Within GGA-PBEsol, AgRhCu2 [P3m1, No. 156] (on the lattice of Ru2RhAg) is found to have an electronic density of states near the Fermi level (within about 0.2 eV) of 0.781 states/eV per atom, a mean Fermi speed of 3.888 10⁵ m/s, an isotropically averaged Drude plasma energy of 6.269 eV, an in-plane Drude plasma frequency of 6.822 eV, a c-axis unscreened plasma energy of 4.983 eV and an orientation-averaged ρλ product of 8.320 10⁻¹⁶ Ω m².
Within GGA-PBEsol, C15 Pt2Y is found to have an electronic density of states near the Fermi level (within about 0.2 eV) of 0.550 states/eV per atom, an isotropically averaged Drude plasma energy of 3.721 eV and an orientation-averaged ρλ product of 16.93 10⁻¹⁶ Ω m².
Within GGA-PBE, NbHfC2 [P4/mmm, No. 123] is found to have an electronic density of states near the Fermi level (within about 0.2 eV) of 0.296 states/eV per atom and a mean Fermi speed of 7.038 10⁵ m/s.
Ga2NP [P3m1] (on the lattice of Al2NP) was studied in GGA-PBEsol, where its electronic density of states near the Fermi level (within about 0.2 eV) equals 0.080 states/eV per atom.
L12 ScAl3 [Pm-3m] (on the lattice of ScGa3) was studied in r2SCAN meta-GGA, where its electronic density of states near the Fermi level (within about 0.2 eV) equals 0.287 states/eV per atom.
Within GGA-PBEsol, C16 Zr2Ni [I4/mcm] (on the lattice of Zr2Si) is found to have an electronic density of states near the Fermi level (within about 0.2 eV) of 1.122 states/eV per atom, an isotropically averaged Drude plasma energy of 3.001 eV, an in-plane Drude plasma frequency of 3.107 eV, a c-axis unscreened plasma energy of 2.778 eV, an orientation-averaged ρλ product of 13.82 10⁻¹⁶ Ω m² and a basal-plane resistivity scaling figure of merit (ρ0λ) of 13.67 10⁻¹⁶ Ω m².
Rh2YSi2 [I4/mmm, No. 139] was studied in GGA-PBEsol, where its electronic density of states near the Fermi level (within about 0.2 eV) equals 0.425 states/eV per atom, its isotropically averaged Drude plasma energy equals 4.277 eV, its in-plane Drude plasma frequency equals 3.671 eV, its c-axis unscreened plasma energy equals 5.286 eV, its orientation-averaged ρλ product equals 15.20 10⁻¹⁶ Ω m² and its basal-plane resistivity scaling figure of merit (ρ0λ) equals 18.85 10⁻¹⁶ Ω m².
Within GGA-PBEsol, NbTi2ZrN4 [P4mm, No. 99] is found to have an electronic density of states near the Fermi level (within about 0.2 eV) of 0.406 states/eV per atom, an isotropic shear modulus μ (Hill approximation) of 169.2 GPa, a polycrystalline Young's modulus (Hill) of 425.3 GPa, a C11 of 504.9 GPa, a C12 of 250.7 GPa and a C13 of 130.1 GPa.